Computed values

Crystal	Symmetry	Case	Method	Result
C8H6BrN3O2	No. 2	+2.4% biaxial strain parallel to (001)	r²SCAN+D3(BJ)	hole mass (harmonic mean over directions) 2.352 m_e; energy relative to the unstrained cell 0.865 meV/atom; mean in-plane stress, positive in tension 0.492 GPa
Al7As4Sb3	No. 146	-	DFT (PBEsol)	static dielectric constant 12.6